| crystal | method | energy change upon grafting [eV per site] |
|---|---|---|
| −1%-strained (111)-oriented diamond with a mixed 2:1 fluorine/hydrogen termination | PBEsol | 0.702 |
| F on strained Si(111) (ε = +1%) | VASP (PBE) | -0.847 |